bare Mo(110), surface Mo atom (bonded to 10 Mo, and to O of the adsorbate; 0.1 Å above the adsorbate-free surface's top heavy atom; one of 2 alike) beside intact adsorbed SO2, coverage 0.89 per nm² by PBEsol ΔSCF on r²SCAN+rVV10 geometries (remark: at best metastable, as a reacted form is lower) -> Mo 3d5/2 core-level binding energy relative to EF (calibrated against one experimental peak) 227.87 eV, ΔEB(Mo 3d5/2) relative to the substrate line -0.03 eV
Al(N(CH3)2)F* ⟶ Al(N(CH3)2)* + F* over the Al termination of D023-type ZrAl3(110) by RPBE//rev-vdW-DF2 -> Ea from the adsorbed reactant 0.71 eV
the aqueous cleavage of the Si-Si bond of Si(OH)3-SiH2BH3⁻ (a cluster model of boron-doped silicon) by OH⁻, 3 further explicit waters, etchant at 1 mol/L, associative path by DLPNO-CCSD(T)/CBS//B3LYP-D4 plus ωB97M-V/SMD solvation (remark: this method missed its lab check; continuum solvation is poor at so high a charge) -> relative Gibbs energy of the pre-reactive complex (25 °C, separated reactants as zero) -3.9 kJ/mol, ΔG‡(TS1) vs. separated reactants (Si–O formation, 25 °C) 54.7 kJ/mol, Gibbs free energy of the intermediate (adduct) relative to the separated reactants at 25 °C 38.0 kJ/mol, free-energy change at 25 °C on going from the separated reactants to the second transition state (in which Si–Si breaks and H is transferred) 80.1 kJ/mol, free energy of the product complex with respect to the isolated reactants at 25 °C -116.7 kJ/mol
interstitial H near the Si2N2O/Si(001) interface, 1.3 Å into the Si from interface 2, bonded to 2 Si at charge +1, bonded to 1 Si at charge -1 by HSE06 (remark: one site in one model; a metastable level; this method missed its lab check) -> E(+1/0) − EV, with EV of Si 0.86 eV, separation of the Si conduction-band bottom from the +1/0 charge-state transition level, E_CBM − ε 0.26 eV, (+1/0) charge transition level above the a-Si2N2O VBM 2.65 eV, (+1/0) charge transition level below the CBM of amorphous Si2N2O 2.36 eV, E(0/-1) − EV, with EV of Si 0.57 eV, separation of the Si conduction-band bottom from the 0/-1 charge-state transition level, E_CBM − ε 0.56 eV
Ge(OH)3-OSiH3 + OH⁻ reaction (aqueous, Ge-O cleavage, SiGe oxide cluster model), 4 further explicit waters, etchant at 1 mol/L, associative path by ωB97M-V/C-PCM//B3LYP-D4 (remark: this method missed its lab check) -> Gibbs free energy of activation ΔG‡ at 25 °C for the greatest climb from the reactants or any previously reached minimum 28.1 kJ/mol, log10 of the per-bond transition state theory rate in s⁻¹ at 25 °C in 1 M etchant 7.9
protonolysis reaction Al(CH3)2Cl(g) + PH3(g) → Al(CH3)2(PH2)(g) + HCl(g) by ωB97M-V//ωB97X-D3(BJ) -> κ_Eck at 100 °C for the highest-lying TS 1, κ_Eck at 200 °C for the highest-lying TS 1, κ_Eck at 300 °C for the highest-lying TS 1, κ_Eck at 400 °C for the highest-lying TS 1
a single Sb adatom on bare wurtzite ZnO(10-10), unreacted with the surface by HSE06+D3(BJ)//r²SCAN+rVV10 (remark: the same calculation in r2SCAN+rVV10 missed its lab check) -> adatom binding energy Eb, free-atom reference (positive = bound) 1.87 eV
one S atom on free-standing graphene with a V6 pore whose 6 edge carbons are each capped by one H by r²SCAN+rVV10 (remark: not checked against measurements; roughly relaxed, and needn't be a minimum or a saddle) -> E_rel at the neck of the widest channel, free-atom reference 1.26 eV
bare Rh(111) following fluorine adsorption, 1.3 × 10¹⁴ cm⁻² F added, reaction 1/2 F2(g) → F(surface), 0.75 nm² cell by RPBE//r²SCAN+rVV10 (remark: r2SCAN+rVV10 missed its lab check; its electronic state is in doubt; r2SCAN+rVV10's magnetism here may be an artefact) -> ΔEr averaged over coverage from 0 to this value -2.20 eV
SiO2 film on Si3N4, N atom (bonded to 2 Si at 1.69 to 1.75 Å and 1 Al at 1.76 Å; bonded to the added Al; 3.0 Å into the amorphous Si3N4 from the interface) at a Si dangling bond (backed by three N) with Al in place of the Si (charge 0; 1.8 Å into the amorphous Si3N4 from the interface) in a stack by HSE06 (remark: one small model of the interface) -> q_N (IAO, ground state) -1.16 e
ring-opening of surface-bound cyclo[C(CC)CCHCHCH] into CCHCHCHCCC* on the aluminum/ruthenium-terminated (110) facet of RuAl by RPBE//rev-vdW-DF2 -> Ea from the adsorbed reactant 1.08 eV
amorphous multicomponent oxide with In, Ga and Zn cations in a mole ratio of 2:1:1, In atom (neighbours O at 2.08, 2.13, 2.32, 2.37 and 2.49 Å; H at 1.77 Å; nearest metal In at 3.27 Å; 1.77 Å from the defect) at an O vacancy with one H 2.6 Å away (charge -1; as H on metal; the missing O was bonded to 3 In; the metals nearest to the vacant site are In at 1.7 Å, In at 1.8 Å, In at 2.3 Å, In at 3.1 Å and Ga at 3.4 Å) by LAK ΔSCF on r²SCAN geometries (remark: not checked against measurements; a learned potential made the glass; it may ionize in a larger cell; metals trap two of the electrons, and in HSE06 such forms are almost never as stable as charge +1; without the cell's charged background, about 0.2 eV higher per unit of positive charge) -> In 3d core-level binding energy shift relative to the In average in the defect-free film -0.15 eV
Ru1 Si1 in Pm-3m, cubic, Sc diffusing by the vacancy mechanism, on Si's site, paired with a vacancy of Si by PBEsol on r²SCAN geometries (remark: not checked against measurements) -> binding energy of the solute–vacancy pair (positive values mean binding) -0.05 eV
β-Si3N4(0001) slab capped with 6.0 OH/nm² and 6.0 NH/nm², etch step (*N)SiF3 + HF(g) + NH3(g) → *NH + NH3(g) + SiF4(g) (HF breaking the last Si-N back bond, with NH3 as the proton's relay; once the site has reacted with 2 HF), 1.50 nm² cell by transition-state theory on rev-vdW-DF2//r²SCAN+rVV10 (remark: r2SCAN+rVV10 missed its lab check on barriers; a higher saddle may lie on the way; a proton is already shared or passed in the adsorbed state; the adsorbed state has already changed a bond; the surface is metastable, as it has a lower form) -> decadic logarithm of the barrier-crossing rate constant in s⁻¹ from the adsorbed state at 25 °C -8.2, decadic logarithm of the barrier-crossing rate constant in s⁻¹ from the adsorbed state at 250 °C 0.7
entrance-channel complex for gas-phase formation of Ta(SiHClCH3)(CH3)2Cl2 from Ta(CH3)3Cl2 and SiHCl by insertion, singlet by ωB97X-D3(BJ) -> entropy difference ΔS vs. free reactants (298 K, 1 bar) -176.1 J/(mol K), tantalum–hydrogen interatomic distance for the additional bond joining the reactants 1.97 Å, Mayer bond order (MBO) of the additional Ta–H bond linking the reactants 0.35, chlorine–silicon interatomic distance for the additional bond joining the reactants 2.29 Å, Mayer bond order (MBO) of the additional Cl–Si bond linking the reactants 0.69, overall charge on the first reactant's atoms by Hirshfeld (stockholder) partitioning 0.08 e
vitreous InGaZnO4, one Ne atom, at one cell's lowest site, centred 2.15 Å from the nearest atom of the undisturbed glass, closest contact Ne to O 2.40 Å by PBE0-D3(BJ) on r²SCAN+rVV10 geometries (remark: not checked against measurements; a learned potential made the glass) -> ΔE_sol (free gas → dissolved state, negative if exothermic) 0.77 eV
amorphous multicomponent oxide with In, Ga and Zn cations in a mole ratio of 1:1:2, O atom (bonded to 1 In, 1 Ga and 1 Zn; to 1 In, 1 Ga and 2 Zn without the defect; 3.46 Å from the defect) at an O vacancy (charge +2; the missing O was bonded to 1 In and 2 Ga; nearest metals Ga at 1.8 Å, In at 2.4 Å, Ga at 2.7 Å, Ga at 3.2 Å and In at 3.6 Å) by r2SCAN (remark: not checked against measurements; a learned potential made the glass; without the cell's charged background, about 0.2 eV higher per unit of positive charge; with the core hole its sign may differ) -> O 1s binding energy shift in the initial-state approximation, relative to the O mean in the pristine film 0.06 eV, defect-induced initial-state shift in the O 1s binding energy of the same atom -0.12 eV
Al1 Ti1 in P4/mmm, tetragonal, L10 structure, in uniaxial strain normal to (001), lateral lattice held by RPBE (remark: not checked against measurements; in r2SCAN an instability sets in before the peak) -> ideal strength with lateral strains fixed at zero (first peak in true stress) 25.0 GPa, engineering strain at the peak of the tensile stress–strain curve 33 %
protonolysis reaction BCl(OH)2(g) + H2O(g) → B(OH)3(g) + HCl(g) by CCSD(T)//ωB97X-D3(BJ) -> ΔrH(298 K) -43.8 kJ/mol
an extra Ir atom in porous organosilicate glass (SiCOH) with two methyl groups to three Si, charge +2, Fermi level at mid-gap, mean over cells' lowest sites by PBEsol on r²SCAN geometries (remark: not checked against measurements; the glass is a bond-switching model) -> formation energy in the Ir-rich limit (bulk Ir reference) 8.04 eV, solution energy referenced to the isolated Ir atom -0.33 eV
cyclo[C(O)CH2CH2CCHCH2CH2CH]* + * → cyclo[C(O)CCH2CH2CHCCH2CH2]* + H* over Pt(111) by RPBE//rev-vdW-DF2 -> Ea from the adsorbed reactant 0.70 eV
Si diffusion along the Σ3 (111)[1-10] symmetric tilt grain boundary in fcc Ir by r2SCAN (remark: this method missed its lab check) -> Em of the substitutional Si–Ir vacancy pair along [1-10] 1.63 eV, Em of the substitutional Si–Ir vacancy pair along [11-2] 1.63 eV
gas-phase reaction In(NMe2)3 + H2S → In(NMe2)2(SH) + HNMe2 by PBE0-D3(BJ) (remark: not checked against measurements) -> ΔrS(298 K, 1 bar) 41 J/(mol K)
rutile TiO2, Mo substitutional on Ti (Mo_Ti), charge -1, spin 3/2, about D2h symmetry, nucleus: Ti with 6 O at 1.92 to 2.00 Å, 3.56 Å from the atom with the most spin, mean of 4 alike by DD-PBE0 on HSE06 geometries (remark: hardly checked against measurements for such a metal; much of the isotropic part may be the PAW potential's error; the orbital term is left out, and may be large) -> isotropic part of the ⁴⁷Ti hyperfine tensor -0.52 MHz